DFT results

[r2SCAN+rVV10] clean Si(100)-p(2×2) with buckled dimers, Si atom (bonded to 4 O) of intact adsorbed Si(OEt)4, θ = 0.85 nm⁻² (remark: at best metastable, as a reacted form is lower): shortest Si–O bond length = 1.60 Å, maximum bond distance r_max(Si–O) = 1.72 Å, vertical position with respect to the top non-H surface atom prior to adsorption = 2.7 Å
[r2SCAN+rVV10] clean (0001) surface of ruthenium, Si atom (bonded to 4 O) of intact adsorbed Si(OEt)4, θ = 0.99 nm⁻²: shortest Si–O bond length = 1.63 Å, maximum bond distance r_max(Si–O) = 1.64 Å, vertical position with respect to the top non-H surface atom prior to adsorption = 2.9 Å
[r2SCAN+rVV10] dehydrated a-SiO2 surface carrying free OH groups (1.4 per nm²) alongside strained, exposed Si atoms, surface Si atom (bonded to 4 O, and to F of the adsorbate; 1.5 Å below the adsorbate-free surface's top heavy atom) beside intact adsorbed HfF4, θ = 0.69 nm⁻² (remark: one small patch, and a learned potential made the glass; the surface is metastable, as it has a lower form; partly dissociated, with a bond stretched by over 18%; at best metastable, as a reacted form is lower): shortest Si–O bond length = 1.67 Å, maximum bond distance r_max(Si–O) = 1.86 Å, substrate–adsorbate bond distance d(Si–F) = 1.67 Å
[r2SCAN+rVV10] bare Ir(111), Si atom (bonded to 4 O) of intact adsorbed Si(OEt)4, coverage 0.98 per nm²: shortest Si–O bond length = 1.61 Å, maximum bond distance r_max(Si–O) = 1.65 Å, vertical position with respect to the top non-H surface atom prior to adsorption = 3.4 Å